Calculated properties

1. Ca4SnPbO8 (space group P2/m): DFT (PBEsol) volume 13.3 Å³/atom
2. BiInSe3 (space group R3m), freestanding sheet, 2L: PBE+D3(BJ) calculated smallest direct gap 1.110 eV
3. FeNi4 (space group C2/m), (100) surface, 3.6 Å film: optB88-vdW calculated band gap 0.00 eV
4. SrCaTiSnO6 (space group Pmmm): vdW-DF-C09 (remark: doubtful: the cell and its end members may not have kept one structure) energy of mixing from Sr2TiSnO6 and Ca2TiSnO6 in the P4/mmm structure 1.182 meV/atom
5. LiNbS3 (space group R-3), (11-20) face, 9.2 Å thick film: HSE06@PBE calculated band gap 1.75 eV
6. Mg3CTe (space group Pm-3m), neutral H interstitial defect, 35-site supercell, all Δμ = 0 relative to the elemental phases: DFT (PBEsol) defect formation energy 0.60 eV
7. NbWO4 (space group I-4m2): PET-OMAD-S (machine-learned potential) lowest optical phonon at the zone centre (negative if imaginary) 111.9 cm⁻¹
8. NaMgAs (space group P4/nmm), neutral As self-interstitial, 48-site supercell, all Δμ = 0 relative to the elemental phases: r2SCAN meta-GGA defect formation energy 1.97 eV
9. CrTiHfN3 (space group Imm2), (010) face, 6.5 Å thick film: r2SCAN meta-GGA work function 2.93 eV
10. Co3Pd (space group Imm2), (100) surface, 7.7 Å film: r2SCAN meta-GGA net moment 1.50 μB/atom
11. Zr3Cu2Zn (space group Fd-3m), neutral Zn-on-Zr antisite defect, 24-site supercell, all Δμ = 0 relative to the elemental phases: MACE-MPA-0 (machine-learned potential) defect formation energy -0.02 eV
12. ZrTiNbN3 (space group P3m1), (11-20) face, 4.6 Å thick film: DFT (PBEsol) work function 3.41 eV